{"compound": "O vacancy near the amorphous Hf0.5Zr0.5O2/amorphous SiO2 interface", "system": "0.3 Å into the amorphous Hf0.5Zr0.5O2 from interface 1, total charge 0, reaction: the O vacancy + H2 → 2 H on its cations", "method": "DFT-HSE06", "remark": "one path at one site in one model; the H2 is bound to the site; not checked against measurements", "energy of the transition state relative to the neutral site alone and H2 in the gas [eV]": 0.68, "energy of the final state relative to the neutral site alone and H2 in the gas [eV]": -0.60}
{"compound": "oxygen vacancy near the interface of (0001)-oriented GaN with Al2SiO5", "system": "2.4 Å into the amorphous Al2SiO5 from interface 1, the Ga face, (0001), of GaN against Al2SiO5, total charge 0, reaction: Si-Si + H2 → Si-H + H-Si", "method": "HISS", "remark": "one path at one site in one model; not checked against measurements", "energy of the transition state relative to the neutral site alone and H2 in the gas [eV]": 1.94, "energy of the final state relative to the neutral site alone and H2 in the gas [eV]": -1.11}